Compound & Symmetry & Case & Theory & Remark & Result & experiment \\
\hline
diamond cubic silicon & Fd3̄m, #227 & - & r²SCAN+rVV10 & - & compression modulus 99 GPa & bulk modulus = 99 GPa (experimental reference value) \\
Bi₈CoIn₃Nb₄O₂₈ & P2, #3 & - & r2SCAN & - & modulus of rigidity 48 GPa; Young's modulus 125 GPa & - \\
Sc2TeSe2 & Immm & - & r²SCAN+rVV10 & - & volume 26.6 Å3/atom & - \\
Bi₁₆O₂₅ & I4̄2m, #121 & (110)-oriented surface & r2SCAN & perhaps lowered by a distortion & specific surface energy 0.42 J/m^2 & - \\
FeIrO₄ & Cmmm, #65 & (100)-oriented surface & r2SCAN & - & specific surface energy 0.77 J/m^2 & - \\
chalcopyrite zinc germanium phosphide & - & - & r2SCAN & - & E_b (hydrogenic donor) 37.9 meV; donor Bohr radius 15.4 angstrom; static permittivity ε_s in the screened Coulomb potential of a point charge 12.2 & - \\
Mg₄Mn₅Te₃O₁₈ & P1̄, #2 & (001)-oriented surface & r²SCAN+U & - & specific surface energy 1.01 J/m^2 & - \\
CuC₂N₃H₂ & P1̄, #2 & - & r²SCAN+rVV10 & - & elongation of the Wulff shape 1.02; Wulff shape flatness 2.74; relative area of the most exposed facet family in the Wulff construction 47 %; surface energy weighted by Wulff facet area fractions 0.32 J/m^2; formation energy of a 5 nm nanoparticle 0.093 eV/atom; sphericity of the Wulff shape 0.79 & - \\